DFT results

rutile ruthenium oxide, nitrogen dopant on an oxygen site (N_O), 1 out of 16 | DFT-PBEsol | density of states within about 0.4 eV of the Fermi energy 0.667 states/eV per atom
Ag5ZnIn (space group P4/mmm), neutral vacant silver site (Va_Ag) (11-fold site), cell size N_atoms = 28 | mTASK | density of states within about 0.4 eV of the Fermi energy 0.299 states/eV per atom
Zr2Se3Te (space group C2/m), neutral vacant selenium site (Va_Se) (site 3 of 3), 36-atom host supercell, chemical potentials taken from the elemental phases | rVV10 | energy of formation 2.78 eV
CaYSeS(11-20) slab (space group R3m), 5.9 Å thick | DFT (LDA) | density of states within about 0.2 eV of the Fermi energy 0.576 states/eV per atom
GeSc2Te4(100) slab (space group I-4m2), 5.8 Å thick | PET-OMat-S (machine-learned potential) | surface energy σ 0.13 J/m^2
NiRhAl4 (space group P4/mmm) | DFT-PBEsol | density of states within about 0.4 eV of the Fermi energy 0.458 states/eV per atom | GH 46.14 GPa | Young's modulus E in the Hill approximation 123.4 GPa | alloy formation enthalpy from the Fm-3m parent compounds RhAl2 and NiAl2 5.915 meV atom⁻¹ | Hill-averaged Poisson ratio 0.337 | longitudinal wave velocity of the polycrystalline aggregate 6.277 km/s
Ba3Ca3Mg2 (space group C2/m) | vdW-DF-cx | density of states within about 0.4 eV of the Fermi energy 1.125 states/eV per atom
La2NiCuGe2 (space group P-6m2), (11-20) surface, 6.2 Å film | r2SCAN+rVV10 | work function 3.58 eV
TiCuAl (space group P-6m2), neutral vacant titanium site (Va_Ti), 36-atom host supercell, chemical potentials taken from the elemental phases | PET-MAD-S 1.6 (machine-learned potential) | energy of formation 2.33 eV
Hf2ZrNbN4(11-20) slab (space group P-6m2), 4.6 Å thick | DFT (r2SCAN) | surface energy σ 2.52 J/m^2
SrAg2Te2(110) slab (space group C2/c), 9.7 Å thick | optPBE-vdW | electron affinity 3.66 eV
SrIrBN(100) slab (space group P4/nmm), 9.4 Å thick | hybrid DFT (HSE06) | theoretical bandgap energy 0.00 eV
strontium diiodide (SrI2) (space group Pbca), (010) surface, 15.2 Å thick | DFT (r2SCAN) | surface energy σ 0.21 J/m^2
In4Ga4As5Sb3 (space group Amm2) | hybrid DFT (HSE06) | formation energy per atom -0.30 eV atom⁻¹
Te2As2S, antimony dopant on a tellurium site (Sb_Te) (site 1 of 2) in a sheet, 1 out of 12 | DFT (r2SCAN) (remark: doubtful) | work function 5.25 eV
Pd3Ni2 (space group C2/c), (001) surface, 8.6 Å film | DFT-PBEsol | surface energy σ 1.80 J/m^2
HfSe3 (space group P21/m), Mg substituting for Hf, 25% Mg | r2SCAN+rVV10 | a 5.449 Å | b-axis lattice constant 3.738 Å | unit-cell edge length c 9.783 Å | mean distance between the dopant and its 8 nearest neighbours 2.988 Å | volumetric strain based on volume per atom 4.558 %
Bi2O2Se (space group C2/c) | BEEF-vdW | theoretical direct band gap 1.560 eV
Na3GaI4(100) slab (space group I4/mmm), 16.0 Å thick | hybrid DFT (HSE06) | E_vac − E_VBM 5.35 eV
SrTi2Nb2O6 (space group Cmmm), nitrogen dopant on an oxygen site (N_O) (3-fold site), 1 out of 18 | DFT-PBEsol | a 5.734 Å | b-axis lattice constant 5.753 Å | unit-cell edge length c 8.044 Å | mean distance between the dopant and its 3 nearest neighbours 2.000 Å | volumetric strain based on volume per atom 0.417 %
Ba3SiO5 (space group P-43m) | hybrid DFT (HSE06) | a 5.482 Å | mass per unit volume 5.243 g cm⁻³ | average nearest-neighbor distance 2.120 Å | average O nearest-neighbor distance 1.863 Å
scandium thiophosphate (ScPS4), two-dimensional structure | optPBE-vdW | electron affinity 4.70 eV
Y2Ag2Te3Se (space group P-3m1) | DFT-PBEsol (remark: doubtful: the gap is so narrow that the bands may be inverted) | hole effective mass (harmonic mean over directions) 0.179 m₀
B2 IrAl (space group Pm-3m), molybdenum dopant on an aluminum site (Mo_Al), 1 out of 16 | DFT-PBEsol | substitutional energy 3.79 eV